We ran r2SCAN+rVV10 on C₂₄H₃₀Cd₂N₂O₁₀ [P-1, no. 2] and found that its ΔH_f is -0.42 eV/atom.